At the r2SCAN level, an O atom (bonded to 1 In and 3 Zn; 3.49 Å from the defect) (the higher in coupling of 2 such) at an O vacancy holding one H (charge -1; as H on metal; the missing O was bonded to 2 In and 2 Zn; nearest metals Zn at 1.8 Å, In at 2.0 Å, Zn at 2.3 Å, In at 2.7 Å and In at 3.7 Å) in amorphous mixed oxide of indium, gallium and zinc in the atomic proportions 5:1:6 (remark: such values missed their lab check; a learned potential made the glass; it may ionize in a larger cell; metals trap two of the electrons, and in HSE06 such forms are almost never as stable as charge +1) shows a nuclear quadrupole coupling constant C_Q of ¹⁷O of 2.95 MHz and an asymmetry parameter of the nuclear quadrupole interaction of 0.64.
At the r2SCAN level, an O atom (neighbours Ga at 1.88 Å (which has 4 O), Ga at 1.91 Å (4 O), Zn at 2.05 Å (4 O), Zn at 2.23 Å (4 O); 2.73 Å from the defect) at an O vacancy holding two H (charge 0; as two H on metals; the missing O was bonded to 2 Ga and 1 Zn; nearest metals Ga at 1.9 Å, Zn at 2.1 Å, Ga at 2.5 Å, Ga at 3.1 Å and Zn at 3.4 Å) in amorphous InGaZnO4 (a-InGaZnO4) (remark: such values missed their lab check; a learned potential made the glass) shows a nuclear quadrupole coupling constant C_Q of ¹⁷O of 4.10 MHz and an asymmetry parameter of the nuclear quadrupole interaction of 0.37.
According to HSE06 on r2SCAN geometries, an O atom (bonded to 3 Ga at 1.86 to 1.92 Å) (the higher in coupling of 2 such) in amorphous Ga2O3 (a-Ga2O3) (quenched sample no. 3, free of defects) (remark: such values missed their lab check; a learned potential made the glass) has a nuclear quadrupole coupling constant C_Q of ¹⁷O of 5.37 MHz.
At the HSE06 on r2SCAN geometries level, an O atom (bonded to 1 In and 2 Ga; 3.34 Å from the defect) at an O vacancy holding one H (charge +1; as H on metal; the missing O was bonded to 1 In, 1 Ga and 1 Zn; nearest metals Ga at 1.8 Å, In at 2.3 Å, Zn at 2.6 Å, Ga at 3.3 Å and Zn at 3.5 Å) in amorphous mixed oxide of indium, gallium and zinc in the atomic proportions 2:1:1 (remark: such values missed their lab check; a learned potential made the glass) shows a nuclear quadrupole coupling constant C_Q of ¹⁷O of 5.29 MHz.
At the LAK on r2SCAN geometries level, an O atom (bonded to 1 In, 1 Ga and 2 Zn; 3.01 Å from the defect) at an O vacancy holding two H (charge 0; as two H on metals; the missing O was bonded to 2 In and 1 Ga; nearest metals Ga at 1.8 Å, In at 2.1 Å, In at 2.4 Å, Ga at 3.4 Å and Zn at 3.5 Å) in amorphous In-Ga-Zn oxide (In:Ga:Zn = 3:1:2) (remark: such values missed their lab check; a learned potential made the glass) shows a nuclear quadrupole coupling constant C_Q of ¹⁷O of -2.14 MHz.
According to HSE06 on r2SCAN geometries, an O atom (bonded to 1 In and 3 Zn; 3.46 Å from the defect) at interstitial H (charge -1; as a hydroxyl; nearest metals Zn at 2.4 Å, Zn at 2.5 Å, Zn at 2.5 Å, Zn at 2.6 Å and Zn at 2.7 Å) in a-InZnO (In:Zn = 1:5) (remark: such values missed their lab check; a learned potential made the glass; metals trap two of the electrons, and in HSE06 such forms are almost never as stable as charge +1; includes a lasting rearrangement of the glass) has a nuclear quadrupole coupling constant C_Q of ¹⁷O of -1.93 MHz.
According to HSE06 on r2SCAN geometries, an O atom (bonded to 1 In, 2 Ga and 1 Zn at 1.89 to 2.44 Å) in amorphous mixed oxide of indium, gallium and zinc in the atomic proportions 1:1:2 (quenched sample no. 4, free of defects) (remark: such values missed their lab check; a learned potential made the glass) has a nuclear quadrupole coupling constant C_Q of ¹⁷O of 5.49 MHz.
At the r2SCAN level, an O atom (bonded to 1 In and 2 Zn at 1.86 to 2.16 Å) in amorphous mixed oxide of indium, gallium and zinc in the atomic proportions 1:3:6 (quenched sample no. 2, free of defects) (remark: such values missed their lab check; a learned potential made the glass) shows a nuclear quadrupole coupling constant C_Q of ¹⁷O of 3.59 MHz and an asymmetry parameter of the nuclear quadrupole interaction of 0.21.
At the r2SCAN level, an O atom (bonded to 4 In; 2.74 Å from the defect) at an O vacancy (charge +2; the missing O was bonded to 4 In; nearest metals In at 2.3 Å, In at 2.5 Å, In at 2.5 Å, In at 2.6 Å and In at 3.1 Å) in amorphous In2O3 (a-In2O3) (remark: such values missed their lab check; a learned potential made the glass) shows a nuclear quadrupole coupling constant C_Q of ¹⁷O of -2.34 MHz and an asymmetry parameter of the nuclear quadrupole interaction of 0.85.
According to HSE06 on r2SCAN geometries, an O atom (bonded to 4 Zn; 3.39 Å from the defect) at an O vacancy (charge +2; the missing O was bonded to 2 In and 2 Zn; nearest metals In at 2.1 Å, Zn at 2.6 Å, Zn at 2.6 Å, In at 2.7 Å and Zn at 3.2 Å) in a-InZnO (In:Zn = 1:3) (remark: such values missed their lab check; a learned potential made the glass; includes a lasting rearrangement of the glass) has a nuclear quadrupole coupling constant C_Q of ¹⁷O of 4.35 MHz.
At the LAK on r2SCAN geometries level, an O atom (bonded to 2 Ga and 2 Zn at 1.87 to 2.27 Å) in amorphous mixed oxide of indium, gallium and zinc in the atomic proportions 1:3:2 (quenched sample no. 2, free of defects) (remark: such values missed their lab check; a learned potential made the glass; the sign means little, as η is near 1) shows a nuclear quadrupole coupling constant C_Q of ¹⁷O of 3.38 MHz.
According to r2SCAN with semicore states, an O atom (bonded to 2 In and 1 Ga at 1.84 to 2.12 Å) in a-InGaO (In:Ga = 1:1) (quenched sample no. 3, free of defects) (remark: such values missed their lab check; a learned potential made the glass) has a nuclear quadrupole coupling constant C_Q of ¹⁷O of 3.75 MHz.